Simulation summary

Q: What does r2SCAN+rVV10 give for rock salt-type Ga0.75Sc0.25N:In (8.33% of cations) (relaxed lattice parameters and positions (zero stress), one Ga32Sc12In4N48 SQS, no configurational averaging) (remark: this method missed its lab check)?
A: The ΔE vs. wurtzite (B4) is 452.1 meV per formula unit.

Task: estimate the r2SCAN result for Si migration by the interstitial mechanism in WC (space group P-6m2).
Answer: Q_Bader(Si), lowest-energy state 1.76 e, magnetic moment of Si in the lowest-energy state 0.0 Bohr magnetons, defect relaxation volume in the ground state 12.9 Å^3, closest Si-C contact in the lowest-energy structure 1.80 Å and closest Si-W contact in the lowest-energy structure 2.33 Å

Task: estimate the r2SCAN ΔSCF on r2SCAN+rVV10 geometries result for an N atom (in C9H24HfN3; bonded to 2 C and Hf) of the adsorbed product of the step O-H* + Hf(NEtMe)4 → O-Hf(NEtMe)3* + HNEtMe on hydroxylated monoclinic HfO2(-111), with 2.3 terminal OH and 2.3 bridging OH per nm² (coverage 0.76 per nm²) (remark: its lab check passed, but had no case like this; the product may have lower forms).
Answer: N 1s core ionization energy (relative to the vacuum level of the surface with no adsorbate, calibrated using one experimental peak) 402.54 eV

Task: estimate the HSE06-D3(BJ)//r2SCAN+rVV10 result for the reaction SiH2Cl2(g) + H* → SiH2Cl* + HCl(g) (exchange with a surface group; the two bonds swap partners) at a surface Ge atom on H-covered Ge(001)-2×1 (2.56 nm² cell) (remark: not checked against measurements).
Answer: activation barrier from the adsorbed state 1.69 eV, apparent activation energy (TS relative to the separated reactants) 1.25 eV, reverse barrier from the adsorbed products 1.19 eV and overall reaction barrier, maximum energy rise from any state to a subsequent state, including product desorption 1.69 eV

Task: estimate the r2SCAN+rVV10 result for the reaction TiCl3* → TiCl2* + Cl* (further dissociation; following TiCl4 → TiCl3* + Cl*; the grafted Ti is bonded to three Mo of the surface) on clean Mo(110) (lateral cell area of 1.12 nm²).
Answer: Bader partial charge of the reacting molybdenum atom at the transition state 0.08 e, Bader partial charge of the reacting titanium atom at the transition state 1.28 e and Bader partial charge of the reacting chlorine atom at the transition state -0.69 e

Task: estimate the PBE0-D3(BJ) result for the gas-phase reaction SbH2(OH) → SbH2 + OH.
Answer: r(Sb-O), leaving ligand, reactant geometry 1.970 Å, Σ(Wiberg-Mayer bond orders) to the leaving ligand 0.78, inverse compliance constant of the breaking bond 312 N/m, sum of Bader atomic charges over the leaving ligand in the reactant -0.62 e and De (frozen fragment geometries) 323 kJ mol⁻¹

Task: estimate the LDA result for rutile TiO2 with 2 Al for Ti and 1 O vacancy in 8 formula units (lowest arrangement found, (110) film clamped to the lattice of IrO2, space group Cm, the ideal rutile cell's axes a ≤ b, single domain at 0 K and fixed strain) (remark: the same calculation in r2SCAN+rVV10 missed its lab check; the cell is polar, so this may be a frozen ferroelectric's response; r2SCAN+rVV10 missed a lab check of how strain shifts anatase's soft mode; undoped rutile TiO2 comes out much too soft).
Answer: induced polarization along the film normal at E = 1 MV/cm (softer bias polarity) 2.98 μC cm⁻² and capacitive energy density at 1 MV/cm (E ⊥ film plane, softer bias direction) 1.52 J/cm³

Q: What does LDA give for (Mg, La) co-substituted perovskite SrTiO3 (1 Mg on Ti sites and 2 La on Sr sites per 4 formula units) (lowest-energy config. found, stress = 0, SG P1, pseudocubic a ≤ b ≤ c) (remark: not checked against measurements; the cell is polar, so this may be a frozen ferroelectric's response; omits the quantum motion that keeps real SrTiO3 non-polar; includes local shifts around the defects)?
A: The ionic dipole moment per unit volume from formal charges is 8.7 μC cm⁻².

Q: What does RPBE//r2SCAN+rVV10 give for the removal of one surface atom as SiF4(g) on rearranged model of F-containing a-SiO2 with O replaced at an areal density of 4.1 nm⁻² by 2 F per O (A = 1.45 nm² per surface cell) (remark: not checked against measurements; a rebuilt layer, which a real surface needn't reach; an upper bound; one patch of a glass that a learned potential made)?
A: The energy required for removal at the least strongly held site found, any ligands being taken from the surface is 0.38 eV.

Q: What does r2SCAN give for R3m-phase InGaZnO4 doped on the In site at Tl/(Tl + In) = 25 at.% (3.1×10²¹ Tl atoms/cm³) (gallium and zinc occupying different crystal layers, neutral dopant superlattice, r2SCAN cell parameters of the undoped host, SOC excluded) (remark: not checked against measurements)?
A: The mean energy of the Tl s level in the conduction band (above the valence band edge) is 3.79 eV, the bottom of the Tl s level in the conduction band (above the valence band edge) is 3.15 eV, the top of the Tl s level in the conduction band (above the valence band edge) is 4.40 eV, the filling of the Tl s level in the conduction band is 0.0 % and the share on Tl of the Tl s level in the conduction band is 34 %.

Task: estimate the optB88-vdW//rev-vdW-DF2 result for the reaction SiHCl3(g) → 1/4 Si(s) + 3/4 SiCl4(g) + 1/2 H2(g) (remark: not checked against measurements).
Answer: electronic reaction energy ΔEr 0.00 eV, ΔG_rxn (200 °C, each gas at 1 bar) -0.06 eV, ΔG_rxn (300 °C, each gas at 1 bar) -0.07 eV and ΔG_rxn (400 °C, each gas at 1 bar) -0.09 eV

Task: estimate the r2SCAN result for Si at the Σ9 (221)[1-10] symmetric tilt grain boundary in fcc Cu (sitting substitutionally on Cu positions, solute excess counted as 2.61 solute atoms per nm²).
Answer: shortest Si–Cu interatomic distance 2.33 Å, Bader charge on the silicon solute 0.13 e and normal expansion relative to the clean grain boundary -0.03 Å

Q: What does B2GP-PLYP-D3(BJ)//ωB97X-D3(BJ) give for the gas-phase dissociative ionization e⁻ + BMe3(AsH3) → BMe3⁺ + AsH3 + 2 e⁻ (remark: not checked against measurements)?
A: The 0 K thermochemical threshold energy is 9.86 eV.

Q: What does PBE0-D3(BJ)//ωB97X-D3(BJ) give for the gas-phase reaction SiCl3(CH2CH2CH3) + Si(OSiH3)3 → SiCl2(CH2CH2CH3) + SiCl(OSiH3)3 (second reactant: a molecular model of an E′ centre, which is a threefold Si with an unpaired electron; surface modeled: silica) (remark: not checked against measurements)?
A: The ΔH‡ (298 K, doublet path, vs. separated reactants) is 34.7 kJ mol⁻¹.

Q: What does TASK give for W2CoB2 (space group Immm) (remark: not checked against measurements)?
A: The combined area of the spin-up and spin-down Fermi surfaces is 28.8 Å⁻², the vF (Fermi-surface average) is 4.54 ×10⁵ m/s and the DOS at EF is 0.457 states/(eV atom).

Q: What does r2SCAN-D4//ωB97X-D3(BJ) give for the gas-phase dissociative ionization e⁻ + Ge(OEt)4 → Ge(OEt)3 + OEt⁺ (rearranged) + 2 e⁻ (remark: not checked against measurements)?
A: The 0 K thermochemical threshold energy is 10.01 eV.

Task: estimate the r2SCAN result for an O atom (bonded to 3 Ga; 2.91 Å from the defect) at an O vacancy holding one H (charge -1; as H on metal; the missing O was bonded to 3 Ga; nearest metals Ga at 1.7 Å, Ga at 1.8 Å, Ga at 2.5 Å, Ga at 3.0 Å and Ga at 3.7 Å) in Ga2O3 in the amorphous state (remark: such values missed their lab check; a learned potential made the glass; metals trap two of the electrons, and in HSE06 such forms are almost never as stable as charge +1).
Answer: ¹⁷O quadrupolar coupling constant C_Q 6.36 MHz and ηQ 0.13

Q: What does r2SCAN with semicore states give for an In atom (bonded to 5 O at 2.05 to 2.42 Å) in amorphous InGaZnO4 with a low mass density of 4.75 g cm⁻³ (defect-free, melt-quenched sample 7) (remark: such values missed their lab check, which had only other elements; a learned potential made the glass)?
A: The nuclear quadrupole interaction constant C_Q(¹¹⁵In) is 477 MHz.

Task: estimate the RPBE + dilute-defect thermodynamics with r2SCAN vibrations result for an aluminum vacancy in cubic Al2Ca (space group Fd-3m, No. 227) (remark: the same calculation in r2SCAN missed its lab check on diffusion in compounds).
Answer: log₁₀ of the thermal-equilibrium defect concentration per lattice site at 400 °C at exact stoichiometry -7.8, log10 of the equilibrium defect site fraction (per lattice site) at 400 °C, 0.2 at.% Al excess -9.7 and log10 of the equilibrium defect site fraction (per lattice site) at 400 °C, 0.2 at.% Ca excess -5.4

Task: estimate the harmonic transition-state theory on RPBE//rev-vdW-DF2 result for the reaction AlH(hfac)* → Al(hfac)* + H* on Al-terminated θ-CuAl2(001) (hfac: hexafluoroacetylacetonate) (remark: the saddle has no imaginary mode on a rigid slab).
Answer: log10 k_fwd (s⁻¹) at 200 °C 4.7, log10 k_fwd (s⁻¹) at 300 °C 6.1, log10 k_fwd (s⁻¹) at 400 °C 7.2 and log10 of the reverse reaction rate per site in s⁻¹ at unit coverages and 300 °C 12.4

Task: estimate the RPBE-D3(0) on r2SCAN+rVV10 geometries result for atomic argon (one atom) on free-standing perfect graphene (remark: r2SCAN+rVV10 missed its lab check on the few such cases measured; bonds of the sheet break open; partly strain, at r2SCAN+rVV10's lattice constant).
Answer: permeation transition-state energy relative to the gas phase 17.87 eV and permeation barrier from the physisorbed state 17.95 eV

Task: estimate the CCSD(T)//ωB97X-D3(BJ) result for the SiH2(NH2)⁻ + NH2 channel of dissociative attachment to SiH2(NH2)2 in the gas phase (remark: not checked against measurements).
Answer: 0 K thermochemical threshold energy 3.57 eV

Task: estimate the HSE06 on r2SCAN geometries result for an O atom (bonded to 2 In and 2 Zn; 3.85 Å from the defect) at an O vacancy (charge +2; the missing O was bonded to 3 In and 2 Zn; nearest metals In at 2.0 Å, In at 2.4 Å, Zn at 2.5 Å, Zn at 2.7 Å and In at 2.7 Å) in amorphous In-Zn oxide (In:Zn = 1:1) (remark: such values missed their lab check; a learned potential made the glass).
Answer: ¹⁷O quadrupolar coupling constant C_Q 3.34 MHz

Q: What does scalar-relativistic LDA give for an isolated pair of neutral In and Au atoms (lowest electronic state found, head-on collision, by centre-of-mass energy) (remark: not checked against measurements)?
A: The turning-point distance for a collision energy of 1000 eV is 0.757 Å and the turning-point distance for a collision energy of 3000 eV is 0.557 Å.

Q: What does r2SCAN ΔSCF on r2SCAN+rVV10 geometries give for a surface Ni atom (bonded to 4 Si, and to Cl of the adsorbate; 0.2 Å above the adsorbate-free surface's top heavy atom) beside reacted AlMe2Cl (split into CH3AlCl (on Ni and Si) and CH3 (on Si)) on bare (010) surface of NiSi (space group Pnma, b < a and b < c) (coverage 0.89 × 10¹⁴ cm⁻²) (remark: its lab check passed, but had no case like this; the thin slab distorts; the surface is metastable, as it has a lower form; other products may be lower)?
A: The Ni 2p3/2 binding energy shift relative to the substrate peak is -0.94 eV, the ΔBE_initial(Ni 2p3/2) vs. substrate peak is -0.88 eV and the final-state (screening) contribution to the Ni 2p3/2 binding energy shift from the substrate line is -0.06 eV.

Q: What does r2SCAN+rVV10 give for Mn adatom on free-standing DV-graphene with 4 rim C atoms exchanged for O (adsorption configuration, supercell of 70 atoms excluding the adatom)?
A: The adatom-side work function is 3.97 eV.

Q: What does ωB97X-D3(BJ) give for the gas-phase oxidative addition WCp2 + SiH2Cl2 → WH(SiHCl2)Cp2?
A: The W Hirshfeld charge (product) is 0.15 e.

Q: What does PBEsol ΔSCF on r2SCAN+rVV10 geometries give for a Cl atom (in ClMoO2; bonded to Mo; accepting an H bond from O) of the adsorbed product of the step O-H* + MoO2Cl2 → O-MoO2Cl* + HCl on GaN(0001) surface with 3/4 of the topmost Ga atoms terminated by OH and the remaining 1/4 by H2O (coverage 0.95 × 10¹⁴ cm⁻²) (remark: its lab check passed, but had no case like this; the slab has an unscreened polarization field; the surface is metastable, as it has a lower form; the slab's own field lowers the top's lines by roughly 0.2 eV against the substrate's; the product may have lower forms)?
A: The Cl 2p3/2 core ionization energy (relative to the vacuum level of the surface with no adsorbate, calibrated using one experimental peak) is 203.08 eV.

Task: estimate the ωB97M-V//ωB97X-D3(BJ) result for the gas-phase dissociation SnMeEt⁻ → SnEt⁻ + CH3 (remark: not checked against measurements).
Answer: dissociation energy (T = 0 K) 2.26 eV

Task: estimate the r2SCAN+rVV10 result for Rh adatom on a free-standing h-BN monolayer with a 21.8° 5-7 grain boundary with B-B bonds (deposited from above, final relaxed position, 96 atoms in the periodic sheet) (remark: the cell has a second, opposite boundary).
Answer: highest occupied molecular orbital (HOMO) energy with respect to the vacuum on the atom's side of the sheet -4.82 eV and lowest unoccupied level relative to vacuum on the atom side -3.16 eV

Task: estimate the a mean-field microkinetic model on r2SCAN+rVV10//rev-vdW-DF2 (worse than guessing on published processes) result for thermal ALD of Mo3Si on Si-terminated Mo3Si(110) from MoH2Cp2, then Si2H6 (doses: 10 Pa for 2 s then 100 Pa for 10 s, with 5 s purges) (remark: this model missed its lab check; growth from the precursor alone may be false; the model has no sink for the precursor's carbon, so any that stays limits growth; no growth of Mo3Si, with solid SiC favoured; that may be false, as this functional puts deposition too far uphill).
Answer: net areal density of Mo atoms added per cycle at 100 °C 0.00 atoms/nm², net areal density of Si atoms added per cycle at 100 °C 0.00 atoms/nm², net areal density of Mo atoms added per cycle at 200 °C 0.00 atoms/nm², net areal density of Si atoms added per cycle at 200 °C 0.00 atoms/nm², net areal density of Mo atoms added per cycle at 300 °C 0.00 atoms/nm² and net areal density of Si atoms added per cycle at 300 °C 0.00 atoms/nm²

Q: What does ωB97M-V/SMD//B3LYP-D4 give for the first transition state in the aqueous cleavage of the Si-Si bond of SiH-Si at a corner of a ten-atom cage cut from silicon and capped with H, as on a (111) face (a cluster model of silicon) by HF (3 further explicit waters, etchant at 1 mol/L, associative path; at this point: Si-F forms and 2 H transfers)?
A: The Si-Si Wiberg bond order (bond to the leaving group) is 0.96, the IAO partial charge of the central Si is 0.35 e, the q_IAO(leaving Si) is 0.22 e and the WBI(Si–F, forming) is 0.23.